DFT results

## tetragonal GaNbZr (No. 139), (100)-oriented surface, 9.6 Å thick film
HSE12s results
work function: 3.71 eV

## tetragonal Ba$_{4}$PBiO (No. 107), (100)-oriented surface, 12.8 Å thick film
LDA results
work function: 1.71 eV